DFT results

Calculations on a vacancy of O next to a vacancy of Zn in wurtzite ZnO (P63mc) (charge +2, spin 1, about Cs symmetry, nucleus: Zn with 4 O at 1.93 to 2.00 Å, 2.0 Å from the atom with the most spin, mean of 2 alike) with hybrid DFT (HSE06) (remark: the isotropic part lacks core polarization) yield an a_iso(⁶⁷Zn) of -9.79 MHz and an axial hyperfine parameter b(⁶⁷Zn) (where A∥ = a + 2b) of -0.94 MHz.

With r2SCAN+rVV10, we obtain for Mn-doped antipolar orthorhombic Pbca HfO₂ with 3.12% Mn on the cation sites and 1.56% charge-compensating O vacancies on the O sites (0 GPa, Hf₃₁MnO₆₃ quasirandom supercell, single configuration) an ECN(Mn) of 5.9, an average bond distance of Mn to its bonded neighbors of 2.182 Å, an ECN(Hf) of 6.8, an average bond distance of Hf to its bonded neighbors of 2.130 Å, an ECN(O) of 3.4 and an average bond distance of O to its bonded neighbors of 2.130 Å.

With r2SCAN on HSE06 geometries, we obtain for a substitutional carbon impurity at the silicon site complexed with a substitutional fluorine impurity at the oxygen site (CSi–FO) in quartz (SiO₂) (P3₂21) (charge 0, spin 1/2, about C1 symmetry, nucleus: C with 3 O at 1.34 to 1.37 Å, part of the defect and with the most spin) (remark: in a test radical the isotropic part was over 25% off the all-electron value) an isotropic ¹³C hyperfine coupling constant of 513 MHz and a b(¹³C) (where A∥ = a + 2b) of 72.8 MHz.

Calculations on a substitutional boron impurity at the silicon site complexed with a substitutional carbon impurity at the silicon site (BSi–CSi) in β-Si₃N₄ (P6₃/m) (charge 0, spin 1/2, about C1 symmetry, nucleus: B with 4 N at 1.56 to 1.80 Å, part of the defect, 4.08 Å from the atom with the most spin) with r2SCAN on HSE06 geometries (remark: in a test radical the isotropic part was over 25% off the all-electron value) yield a ¹¹B Fermi contact term A_iso of -0.03 MHz and an axial part b of the boron-11 hyperfine tensor (where A∥ = a + 2b) of 0.29 MHz.

Calculations on the reaction F* + H* → HF(g) (recombinative desorption) at two bonded surface atoms (Si-F and Si-H) on Si(110) with H termination away from the reaction site (1.25 nm² simulation cell) with RPBE//r2SCAN+rVV10 (remark: not checked against measurements) yield a ΔE_rxn (separated products) of 2.72 eV, an energy of reaction to the adsorbed products (desorption not included) of 2.72 eV and an E_des of the gaseous product of 0.01 eV.

With HSE06 + Boltzmann transport with a constant relaxation time, we obtain for AgBi₆S₉ (silver bismuth sulfide) (C2/m) (geometry optimized at the r²SCAN level, axis convention b < a < c) (remark: the same calculation in r2SCAN missed its lab check on Hall coefficients for a constant mean free path; without dispersion, so weakly bound layers or chains may lie too far apart; a component's sign depends on the scattering that is assumed; so anisotropic that a polycrystal's value can lie far from the mean; numerically unsure, as it hardly conducts in one direction) an ordinary Hall coefficient R_0 in the weak-field limit at 295 K, averaged over directions (negative for electron-like carriers) of -32.9 ×10⁻¹⁰ m³/C.

With HSE06 + one-dimensional multiphonon theory, we obtain for Nb on Ge's site in diamond-cubic Ge (Fd-3m) (net spin 1 μB at charge 0 and 2 μB at charge -1) (remark: other routes probably dominate; such values missed their lab check badly, and real capture can be far faster) a direct multiphonon hole capture cross-section at 300 K, charge state -1 of 8.9e-20 cm², a direct multiphonon hole capture cross-section at 150 K, charge state -1 of 2.7e-20 cm², a direct multiphonon hole capture cross-section at 450 K, charge state -1 of 1.6e-19 cm², a hole capture coefficient C_p at 300 K by direct multiphonon capture, initial charge state -1 of 1.7e-12 cm³/s and an E_a of the hole-capture cross-section σ_p(T) around 300 K (initial charge state q = -1) of 0.04 eV.

Calculations on an O atom (bonded to 1 In and 2 Zn; to 2 In and 2 Zn without the defect; 3.82 Å from the defect) at an O vacancy holding two H (charge +2; as one H on metal and a hydroxyl; the missing O was bonded to 2 In and 2 Zn; nearest metals Zn at 2.0 Å, In at 2.1 Å, In at 2.6 Å, Zn at 3.0 Å and Zn at 3.0 Å) in amorphous In-Zn-O with In:Zn = 1:2 with DFT (r2SCAN) (remark: such values missed their lab check; a learned potential made the glass) yield a ¹⁷O NMR quadrupolar coupling parameter C_Q of 2.45 MHz and a η (EFG) of 0.18.

Calculations on the reaction CHNH2* → NH2* + CH* on Si/Ti-terminated C54-TiSi2(131) (axes a < b < c) with rev-vdW-DF2 (remark: not checked against measurements) yield a reaction energy at infinite separation of the adsorbed species of -0.69 eV.

With DFT (r2SCAN), we obtain for molybdenum-vacancy-assisted migration of molybdenum-site platinum in bcc Mo (path: the lowest for long-range travel) (remark: a rival form or path lies close; the same calculation in PBEsol missed its lab check) a volume of migration, defined as +∂E_m/∂p of 0.5 Å3, a lowest slope of migration energy vs. tensile biaxial strain in the (110) plane among hop orientations of -81 meV/%, a strain derivative of the migration barrier for biaxial strain in the (110) plane (tensile positive), maximum over orientations of 26 meV/%, a lower limit over orientations of the slope of hopping barrier versus tensile strain, uniaxial loading along [100] of -53 meV/% and an upper limit over orientations of the slope of hopping barrier versus tensile strain, uniaxial loading along [100] of 20 meV/%.

Calculations on a vacuum-separated HfO₂ (001) slab containing 6 cation planes and constructed from the non-centrosymmetric orthorhombic structure (space group Pca2_1) (polar axis [001], O → N on the + face and O → F on the − face, 1 each per 26 Å²) with r2SCAN on r2SCAN+rVV10 geometries (remark: not checked against measurements) yield a surface energy per unit area (mean of both faces, relative to the crystal and free HF and NH3 and H2O at 0 K) of 2.41 J/m2, an energy relative to the bulk monoclinic (P21/c) phase and free HF and NH3 and H2O at 0 K of 718.1 meV per cation, a parent-crystal ΔE vs. bulk monoclinic (P21/c) of 61.7 meV per cation and a vacuum level step across the film (positive-polarization side minus negative-polarization side) of -0.36 eV.

With transition-state theory on optB88-vdW//r2SCAN+rVV10, we obtain for trimethylindium adsorbed on amorphous Al2O3 with 7.2 OH per nm² (1.11 nm² cell, gas at 10 Pa) (remark: not checked against measurements; includes a surface proton's move; one patch of a glass that a learned potential made; the slab has a lower form) a log10 of the equilibrium fractional coverage by the intact molecule at 250 °C, ignoring reactions of -3.1.

With r2SCAN-D4//ωB97X-D3(BJ), we obtain for the gas-phase dissociative ionization e⁻ + HfCpBr2 → HfCpBr⁺ + Br + 2 e⁻ (remark: not checked against measurements) a thermochemical onset at 0 K of 11.13 eV.

Calculations on the gas-phase reaction As(NHtBu)3 → As(NHtBu)2 + NHtBu with CCSD(T)//PBE0-D3(BJ) (remark: not checked against measurements) yield a DH_298 (bond dissociation enthalpy) of 273.7 kJ/mol.

With r2SCAN+rVV10, we obtain for the reaction O-H* + Sn(NMe2)4 → O-Sn(NMe2)3* + HNMe2 (first ligand exchange) on hydroxylated rutile-SnO₂(110) carrying 4.7 terminal OH nm⁻² and 4.7 bridging OH nm⁻² (1.29 nm² simulation cell) (remark: this method missed its lab check on barriers; a barrierless path may exist; sensitive to the slab's thickness) an E_a (relative to the adsorbed state) of 0.10 eV and an apparent barrier referenced to separated reactants of -0.99 eV.

With r2SCAN with spin–orbit coupling + Boltzmann transport with a constant relaxation time, we obtain for L12 Ag₃In (relaxed using the r2SCAN functional) (remark: the same calculation in r2SCAN missed its lab check on Hall coefficients for a constant mean free path) a 295 K ordinary Hall coeff. (low field, − for electrons, + for holes) of -0.210 ×10⁻¹⁰ m³/C.